RuCo3Ni3 (R3m), (11-20) surface, 6.3 Å film by r²SCAN -> total magnetic moment per atom 1.23 μB per atom
VP2S6 (R3), free-standing 2D crystal, 2L by HSE06+D3(BJ) -> total magnetic moment per atom 0.11 μB per atom